Simulation summary

* α-cristobalite SiO2(101) with 4.9 single silanols per nm², band of the bend of OH bonded to Si (mixed with the Si-O stretch of OH bonded to Si; motion of the slab's own bonds; the lower in wavenumber of 2 such; 2 modes per cell) at the reacting site after the step Hf-O-H* + HfCl4 → Hf-O-HfCl3* + HCl (earlier: HfCl4 binds at O-H and loses Cl as HCl, then H2O replaces the grafted group's Cl with OH, releasing HCl (three times)), 1.6 nm² cell: r²SCAN+rVV10 (remark: not checked against measurements; the product may have lower forms) per-cell infrared absorption intensity for light polarized normal to the surface 68 km/mol